Computed values

1. Ta-doped WS₂ (10^20.34 cm⁻³) grown at 650 °C with an anion share of 0.3: VASP (PBEsol with hybrid band edges) log₁₀ of the hole density in cm⁻³ 19.36, chemical potential excess over saturation -0.0918 eV
2. 3C polytype of SiC containing 10^16.5 Al dopant atoms/cm³ after growth at 1200 °C in a 10^−1 bar hydrogen ambient with anion share 0.6: VASP (PBEsol with hybrid band edges) (remark: hydrogen from H2 or its compound with the anion, whichever gives it the lower chemical potential) log₁₀ of the hole density in cm⁻³ 16.49, acceptor binding energy 0.0839 eV, base-10 logarithm of the compensating charge per cubic centimeter 13.16, chemical potential excess over saturation -0.773 eV
3. ZnTe, doped with 10^19.86 cm⁻³ As, grown at 1000 °C with anion share 0.5: our DFT code (r2SCAN) log₁₀ of the hole density in cm⁻³ 19.86, base-10 logarithm of the compensating charge per cubic centimeter 14.26, common logarithm of the solubility per cubic centimeter 20.23, chemical potential excess over saturation -0.208 eV
4. Zn-doped GaAs (10^20.3 cm⁻³) grown at 900 °C with an anion share of 0.3: VASP (PBEsol with hybrid band edges) log₁₀ of the hole density in cm⁻³ 20.03, common logarithm of the solubility per cubic centimeter 19.82, chemical potential excess over saturation 0.150 eV
5. Ga-doped Ge with a doping level of 10^19.45 cm⁻³ and a growth temperature of 700 °C: VASP (PBEsol with hybrid band edges) log₁₀ of the hole density in cm⁻³ 19.45, acceptor binding energy 0.00817 eV, common logarithm of the solubility per cubic centimeter 20.49, chemical potential excess over saturation -0.546 eV
6. Cd-doped GaSe (10^18 cm⁻³) grown at 900 °C with an anion share of 1: HSE06 defect energies in mass action log₁₀ of the hole density in cm⁻³ 16.39, base-10 logarithm of the compensating charge per cubic centimeter 15.69, chemical potential excess over saturation 0.247 eV